We ran GGA-PBEsol on the band of the Ge-H stretch of GeH bonded to three Si (one mode per cell) at the reacting site after the step AsH3(g) → AsH2* + H* (at the two atoms of one dimer (bare Si and bare Ge)) on clean Si(001)-(2×1) surface (2.4 nm² cell) (remark: not checked against measurements; the product may have lower forms) and found that its IR band intensity per simulation cell (electric field along the surface normal) is 11 km/mol. We ran rev-vdW-DF2 on the band of the O-H stretch of weakly hydrogen-bonded OH bonded to Si (the lower in wavenumber of 2 such; one mode per cell) at the reacting site before the step O-MoCl4* + H2O → O-MoCl3(OH)* + HCl (earlier: MoCl5 binds at O-H and loses Cl as HCl) on α-cristobalite SiO2(101) with 4.9 single silanols per nm² (1.6 nm² cell) (remark: not checked against measurements) and found that its IR band intensity per simulation cell (electric field along the surface normal) is 130 km/mol.